bare Cu2O(111), surface Cu atom (bonded to O, and to Cl of the adsorbate; 0.5 Å below the adsorbate-free surface's top heavy atom) beside reacted AlMe2Cl (split into CH3AlCl (on Cu and O) and CH3O (with O from the slab, with no bond to the surface)), coverage 0.81 per nm² | r2SCAN ΔSCF on r2SCAN+rVV10 geometries (remark: its lab check passed, but had no case like this; another termination may be more stable; the surface is metastable, as it has a lower form; other products may be lower; less sure for a transition metal in a compound) | Cu 2p3/2 binding energy shift relative to the substrate peak 0.51 eV | initial-state component of the Cu 2p3/2 binding energy shift with respect to the substrate line 0.11 eV | relaxation contribution to the Cu 2p3/2 chemical shift with respect to the substrate peak 0.40 eV